Computed values

(101) surface of α-cristobalite SiO2 with 4.9 Q³ silanols per nm², reaction O-H* + LaCp3 → O-La(C5H5)2* + CpH (first ligand exchange), cell area 1.63 nm²
functional: transition-state theory on HSE06-D3(BJ)//r²SCAN+rVV10
remark: r2SCAN+rVV10 missed its lab check on barriers; the products lie above the transition state
base-10 logarithm of the forward reaction rate constant (s⁻¹) from the adsorbed complex at 100 °C: 3.7
base-10 logarithm of the forward reaction rate constant (s⁻¹) from the adsorbed complex at 200 °C: 5.5
base-10 logarithm of the forward reaction rate constant (s⁻¹) from the adsorbed complex at 300 °C: 6.7
base-10 logarithm of the forward reaction rate constant (s⁻¹) from the adsorbed complex at 400 °C: 7.6